Calculated properties

## In_6 adsorbed on F-covered α-cristobalite SiO₂(101) (4.9 F/nm²), lowest-energy structure found, unreacted with the surface
GGA-PBEsol results
remark: the same calculation in r2SCAN+rVV10 missed its lab check; rests on an intact structure that is metastable against reacting with the surface; the program warned about an electronic state
dissociation energy into adsorbed 3-atom and 3-atom clusters: 3.47 eV